Computed values

When Zn-site Na complexed with Zn-site Na in ZnO (zinc monoxide) (charge -1, spin 1/2, about Cs symmetry, nucleus: Zn with 4 O at 1.93 to 2.00 Å, 4.59 Å from the atom with the most spin, mean of 2 alike) is calculated with HSE06 (remark: the isotropic part lacks core polarization), the smallest-magnitude principal value of the ⁶⁷Zn hyperfine tensor is -0.92 MHz, the ⁶⁷Zn principal hyperfine coupling constant (intermediate in magnitude) is -1.35 MHz and the largest-magnitude principal value of the ⁶⁷Zn hyperfine tensor is -1.48 MHz.